BaSrY2F10 (C2/m) was studied in r2SCAN50 (remark: doubtful: it includes the strain energy of another functional's geometry), where its energy of mixing from SrYF5 and BaYF5 in the Immm structure equals -9.260 meV/atom.